crystal	space group	system	theory	remark	result
metallic rhodium (Rh)	Fm-3m	I_i, energetically favored site, iodine surrounded by 6 Rh, supplied by HI decomposition giving off H2	DFT-r2SCAN	not checked against measurements; the small cell strains the interstitial, raising its energy	solution energy without ZPE correction 8.47 eV; E_sol (with ZPE) 8.50 eV
tantalum mononitride (TaN)	P-6m2	Ru_Ta, chemical potentials bounded by the elemental phases or spontaneous vacancy formation, competing compounds not considered	optB86b-vdW on r2SCAN geometries	not checked against measurements	defect formation energy of dissolved Ru, Ta-rich chemical potentials, bulk Ru reference 3.81 eV; defect formation energy of dissolved Ru, N-rich chemical potentials, bulk Ru reference 1.14 eV
tungsten silicide (WSi2)	I4/mmm	Mg_W, chemical potentials bounded by the elemental phases or spontaneous vacancy formation, competing compounds not considered	PBEsol on r2SCAN geometries	not checked against measurements; may not be converged with the cell's size	defect formation energy of dissolved Mg, W-rich chemical potentials, bulk Mg reference 2.97 eV; defect formation energy of dissolved Mg, Si-rich chemical potentials, bulk Mg reference 1.63 eV
Nb4N3	I4/mmm	Al_Nb, most stable of the symmetry-inequivalent sites	DFT-r2SCAN	not checked against measurements	dissolution energy of Al with elemental bulk Al and Nb as reference states 0.86 eV
amorphous Si42C10O64 cell representing H-free SiOC with 9 at.% C	-	one HF molecule, deepest energy well in a single cell, centered 2.61 Å from the closest atom of the undisturbed matrix, with a closest contact of 1.69 Å between H and O	rev-vdW-DF2 on r2SCAN+rVV10 geometries	not checked against measurements; the glass is a bond-switching model; for the intact gas, which may also react with the glass	solution energy E_sol (gas-phase reference, negative = bound) -0.44 eV
tantalum monocarbide (TaC)	Fm-3m	Ru_C, chemical potentials bounded by the elemental phases or spontaneous vacancy formation, competing compounds not considered	optB86b-vdW on r2SCAN geometries	not checked against measurements	defect formation energy of dissolved Ru, Ta-rich chemical potentials, bulk Ru reference 4.87 eV; defect formation energy of dissolved Ru, C-rich chemical potentials, bulk Ru reference 5.47 eV
Ta2O5 (amorphous)	-	one Ar atom, deepest energy well in a single cell, centered 2.82 Å from the closest atom of the undisturbed matrix, with a closest contact of 2.92 Å between Ar and O	r2SCAN+rVV10	not checked against measurements; a learned potential made the glass	solution energy E_sol (gas-phase reference, negative = bound) -0.03 eV; zero-point correction to the dissolution energy 0.02 eV
Li_i in amorphous Si2N2O	-	for q = 0, averaged over cells with only the lowest-energy site of each counted	PBEsol on r2SCAN geometries	not checked against measurements; a learned potential made the glass; an electronic state is unsure; the guest binds to a flaw of the glass in some cells; charge or spin leaves the guest in some cells	incorporation energy with respect to bulk Li -0.96 eV; formation energy with μ_Li set to the energy of an isolated Li atom -2.64 eV
Na_i in amorphous CaMgSi2O6	-	charge state q = +1, electron chemical potential at midgap, average over the cells' most stable sites	DD-PBE0 on r2SCAN geometries	not checked against measurements; a learned potential made the glass	formation energy with μ_Na set to the energy of an isolated Na atom -3.30 eV
osmium (Os)	P63/mmc	bound vacancy–oxygen pair, vacancy creation plus O insertion from an O2 gas reservoir, O–Os coordination number 3	DFT-r2SCAN	not checked against measurements	solution energy without ZPE correction 2.33 eV; E_sol (with ZPE) 2.38 eV
amorphous SiOCN network in which 11% of the atoms are hydrogen (simulation cell Si40O40N18C10H14)	-	one CO molecule, deepest energy well in a single cell, centered 3.05 Å from the closest atom of the undisturbed matrix, with a closest contact of 2.34 Å between C and H	r2SCAN on r2SCAN+rVV10 geometries	not checked against measurements; the glass is a bond-switching model; for the intact gas, which may also react with the glass	solution energy E_sol (gas-phase reference, negative = bound) -0.15 eV
pentatitanium trisilicide (Ti5Si3)	P63/mcm	Zn_Si	optB86b-vdW on r2SCAN geometries	not checked against measurements	dissolution energy of Zn with elemental bulk Zn and Si as reference states 1.82 eV
titanium trialuminide (TiAl3)	I4/mmm	Ir_Al, energetically preferred inequivalent site, rich-limit μ set by the bulk elements or by vacancies forming spontaneously, secondary compounds excluded	DFT-r2SCAN	not checked against measurements	defect formation energy of dissolved Ir, Ti-rich chemical potentials, bulk Ir reference -1.03 eV; defect formation energy of dissolved Ir, Al-rich chemical potentials, bulk Ir reference -0.45 eV
copper dialuminide (CuAl2)	I4/mcm	Ar_i, most stable site, Ar next to 8 Al and 4 Cu, host Al displaced off the lattice sites, Ar taken from Ar gas	DFT-r2SCAN	not checked against measurements; the small cell strains the interstitial, raising its energy	solution energy without ZPE correction 6.20 eV; E_sol (with ZPE) 6.23 eV
Ta4N3	I4/mmm	Al on N's site, an ordered alloy, the lowest of the inequivalent sites	optB86b-vdW on r2SCAN geometries	not checked against measurements	Al impurity formation energy, referenced to bulk Al and N2 7.68 eV
molybdenum mononitride (MoN)	Pnma	Co_Mo, chemical potentials bounded by the elemental phases or spontaneous vacancy formation, competing compounds not considered	optB86b-vdW on r2SCAN geometries	not checked against measurements; the perfect host can distort, which makes this less sure	defect formation energy of dissolved Co, Mo-rich chemical potentials, bulk Co reference 1.59 eV; defect formation energy of dissolved Co, N-rich chemical potentials, bulk Co reference 0.51 eV
Co_i in amorphous HfO2	-	for q = 0, averaged over cells with only the lowest-energy site of each counted	PBEsol on r2SCAN geometries	not checked against measurements; a learned potential made the glass; the glass settled further in some cells; an electronic state is unsure	incorporation energy with respect to bulk Co 2.23 eV; formation energy with μ_Co set to the energy of an isolated Co atom -3.59 eV
RuAl	Pm-3m	F trapped at a vacancy of Ru, F next to 2 Al and 2 Ru, including the vacancy's formation, F taken from F2 gas, removed Ru referred to the pure element	RPBE on rescaled r2SCAN geometries	not checked against measurements	solution energy without ZPE correction 0.03 eV; heat of solution with the ZPE correction calculated in r2SCAN 0.04 eV
Y_i in amorphous Si4O5N2	-	charge state q = +3, electron chemical potential at midgap, average over the cells' most stable sites	PBEsol on r2SCAN geometries	not checked against measurements; a learned potential made the glass	incorporation energy with respect to bulk Y 0.82 eV; formation energy with μ_Y set to the energy of an isolated Y atom -3.79 eV
hafnium mononitride (HfN)	Fm-3m	Co_Hf, chemical potentials bounded by the elemental phases or spontaneous vacancy formation, competing compounds not considered	DFT-r2SCAN	not checked against measurements	defect formation energy of dissolved Co, Hf-rich chemical potentials, bulk Co reference 2.29 eV; defect formation energy of dissolved Co, N-rich chemical potentials, bulk Co reference 1.40 eV
amorphous H12Si108 (a-Si:H, 10 at.% H)	-	one NH3 molecule, at the minimum-energy site of one simulation cell, centre 2.73 Å from the closest atom of the guest-free glass, closest contact H···H = 1.85 Å	rev-vdW-DF2 on r2SCAN+rVV10 geometries	not checked against measurements; a learned potential made the glass; bonds of the glass change	solution energy E_sol (gas-phase reference, negative = bound) -1.18 eV
amorphous SiBCN network in which 8% of the atoms are hydrogen (simulation cell Si28B24N54C8H10)	-	one H2 molecule, at the minimum-energy site of one simulation cell, centre 2.53 Å from the closest atom of the guest-free glass, closest contact H···H = 2.51 Å	PBE0-D3(BJ) on r2SCAN+rVV10 geometries	not checked against measurements; the glass is a bond-switching model; for the intact gas, which may also react with the glass	solution energy E_sol (gas-phase reference, negative = bound) -0.18 eV
Si52N56H16 supercell representing Si-rich amorphous SiN:H with 13 at% H	-	one H2O molecule, deepest energy well in a single cell, centered 2.32 Å from the closest atom of the undisturbed matrix, with a closest contact of 1.83 Å between H and N	r2SCAN+rVV10	not checked against measurements; the glass is a bond-switching model; for the intact gas, which may also react with the glass	solution energy E_sol (gas-phase reference, negative = bound) -0.62 eV; zero-point correction to the dissolution energy 0.12 eV
an extra Y atom in amorphous WN	-	relaxed from the largest voids, mean over sites	DFT-r2SCAN	not checked against measurements; a learned potential made the glass; the glass settled further at some sites	incorporation energy with respect to bulk Y -2.83 eV